| crystal | symmetry | system | theory | remark | isotropic hf interaction constant a of ⁶⁹Ga [MHz] | ⁶⁹Ga anisotropic hyperfine parameter b (A∥ = a + 2b) [MHz] |
|---|---|---|---|---|---|---|
| wurtzite gallium mononitride | P63mc | complex of an Al-for-Ga substitution and a Li-for-Ga substitution (AlGa–LiGa), charge 0, spin 1, about C1 symmetry, nucleus: Ga with 4 N at 1.93 to 1.95 Å, 1.95 Å from the atom with the most spin, the higher in isotropic coupling's size of 2 such | r²SCAN on HSE06 geometries | the isotropic part lacks core polarization; in a test radical the isotropic part was over 25% off the all-electron value | -50.9 | 0.82 |
| monoclinic gallium sesquioxide | - | complex of a Zn-for-Ga substitution and a Li interstitial defect (Zn(Ga)–Li(i)), charge +1, spin 1/2, on the Ga site with 4 O at a mean 1.84 Å, about C1 symmetry, nucleus: Ga with 4 O at 1.82 to 1.88 Å, 3.12 Å from the atom with the most spin | r²SCAN on HSE06 geometries | the isotropic part lacks core polarization; in a test radical the isotropic part was over 25% off the all-electron value | -37.7 | 0.88 |
| zinc-blende GaAs | F-43m | Si on As's site next to Zn on Ga's site, charge -1, spin 1/2, about C3v symmetry, nucleus: Ga with 4 As at 2.45 to 2.46 Å, 6.18 Å from the atom with the most spin, mean of 3 alike | DD-PBE0 on HSE06 geometries | the isotropic part lacks core polarization | 25.8 | 5.20 |